Formula; Space group; System; Functional; Remark; Result
Ge2Sn; P-3m1; neutral Ge-on-Sn antisite, simulation box of 24 atoms; PBE; -; "average outward displacement of the defect's nearest neighbors -0.125 Å; largest displacement magnitude among host-lattice atoms 0.154 Å"
Ni2LaSi; R-3m; neutral Si monovacancy, simulation box of 32 atoms; PBEsol; -; density of states within about 0.4 eV of the Fermi energy 0.750 states/eV per atom
eta2-AlCu; C2/m; (100) surface, 15.9 Å film; r2SCAN; doubtful: it includes the strain energy of another functional's geometry; specific surface energy 1.69 J m⁻²
Ga2AlTiO6; R3; -; RPBE; doubtful: it includes the strain energy of another functional's geometry; mixing energy relative to AlGa3O6 and Ti3AlO6 in the R3 structure 46.93 meV per atom